DFT results

HSE06 on r2SCAN geometries gives an O atom (neighbours Ga at 2.00 Å (which has 4 O), In at 2.05 Å (4 O), In at 2.09 Å (6 O); 2.55 Å from the defect) at interstitial H (charge -1; as H on metal; nearest metals Ga at 1.7 Å, Zn at 1.8 Å, Ga at 3.1 Å, In at 3.4 Å and In at 3.5 Å) in low-density amorphous InGaZnO4 (4.75 g/cm³) (remark: such values missed their lab check; a learned potential made the glass; usually not the lowest form at this charge) a ¹⁷O quadrupolar coupling constant C_Q of 5.87 MHz and a quadrupolar asymmetry parameter ηQ of 0.55.